Simulation summary

According to DFT-PBE, Al3Li2B10 (Cmmm, No. 65) has an atomic volume of 8.4 Å³/atom.